{"compound": "monoclinic Zr2TiC2", "space_group": "C2/m, #12", "method": "DFT (r2SCAN)", "heat of formation [eV atom⁻¹]": -0.8}
{"compound": "tetragonal CoPt4", "space_group": "I4/mmm, #139", "method": "DFT (r2SCAN)", "bulk modulus K [GPa]": 254}
{"compound": "tetragonal CaCuF4", "space_group": "I4/mcm, #140", "method": "hybrid DFT (HSE06)", "remark": "without scattering by spins", "a-axis lattice thermal conductivity at 300 K (BTE, HSE06) [W m-1 K-1]": 3.99, "lattice contribution to the thermal conductivity along b at 300 K (Boltzmann transport, HSE06 hybrid functional) [W m-1 K-1]": 3.99, "phonon thermal conductivity along c at 300 K from Boltzmann transport calculations with the HSE06 hybrid functional [W m-1 K-1]": 4.51, "average lattice thermal conductivity without isotope scattering at 300 K from the Boltzmann transport equation using HSE06 [W m-1 K-1]": 4.18, "phonon thermal conductivity in the direction of highest conductivity at 300 K from HSE06 Boltzmann transport calculations [W m-1 K-1]": 4.51}
{"compound": "tetragonal CuCd2GaTe4", "space_group": "I-42m, #121", "method": "Boltzmann equation in r²SCAN", "relative coherence contribution to the lattice thermal conductivity at 300 K (BTE, r2SCAN) [%]": 2.26, "lattice thermal conductivity anisotropy ratio κ_max/κ_min at 300 K (BTE, r2SCAN)": 1.09, "lattice thermal conductivity along the least conductive direction at 300 K (BTE, r2SCAN) [W m-1 K-1]": 4.10, "mean relative phonon linewidth at 300 K (BTE, r2SCAN) [%]": 1.75, "directionally averaged lattice contribution to the thermal conductivity at 300 K (DFT, r2SCAN) [W m-1 K-1]": 4.3}